Calculated properties

Compound  Symmetry  System  Theory  Remark  Electron affinity [eV]
RbLaF4  R-3m  (11-20) surface, 4.2 Å film  LDA  -  1.46
(10-10)-oriented 2H-germanium surface  -  H-passivated thin film, t = 13.9 Å  SCAN  -  3.74
ZnBr2  -  sheet  MS2  -  3.36
(100)-oriented In₂AlSb₃ surface  I-4m2  4.5 Å thick layer  PBEsol  -  3.83
WSSe  -  isolated sheet, -1% in-plane biaxial strain  LDA  doubtful  3.57
InS  P63/mmc  sheet, 2 layers  r²SCAN+D4  -  4.54
W2SSe3  C2/m  sheet, 1 layer  r²SCAN+D3(BJ)  doubtful  3.54
GaN (gallium nitride)  -  (10-10)-cut slab, roughly 8 angstroms thick  HSE06@PBE  -  3.67